DFT results

Q: What does r2SCAN+rVV10 give for Tl2CuSbS4 [I-4]?
A: The electron mass (in the ab plane) is 0.58 m_e and the electron mass (along c) is 0.72 m_e.

Q: What does r2SCAN+U give for CrNbO4 [Pbcn]?
A: The electron mass (along c) is 1.2 m_e, the electron mass (along a) is 1.2 m_e and the electron mass (along b) is 1.6 m_e.

Task: estimate the r²SCAN result for orthorhombic Sr₂BN₂H [Pnma].
Answer: electron mass (along a) 1.0 m_e, electron mass (along b) 1.5 m_e and electron mass (along c) 1.6 m_e

Task: estimate the r2SCAN+rVV10 result for rhombohedral YH₂Br [R3̄m].
Answer: electron mass (in the ab plane) 0.77 m_e and electron mass (along c) 1.0 m_e

Q: What does r2SCAN+U give for monoclinic SrCoNpO₅ [C2/c]?
A: The electron mass (at 2° from c) is 1.1 m_e, the electron mass (along b) is 6.1 m_e and the electron mass (at 2° from the normal to the bc plane) is 11 m_e.

Q: What does r2SCAN+rVV10 give for monoclinic C₃H₄N₄O [P2₁/c]?
A: The electron mass (along b) is 1.1 m_e, the electron mass (at 4° from the normal to the ab plane) is 1.2 m_e and the electron mass (at 4° from a) is 3.2 m_e.

Q: What does r2SCAN+rVV10 give for rhombohedral Ge₃As₂Te₆ [R3̄m]?
A: The electron mass (in the ab plane) is 0.091 m_e and the electron mass (along c) is 0.45 m_e.

Q: What does r2SCAN+rVV10 give for monoclinic Fr₂Li₃Br₅ [C2/m]?
A: The electron mass (along b) is 0.32 m_e, the electron mass (along a) is 0.36 m_e and the electron mass (normal to the ab plane) is 0.38 m_e.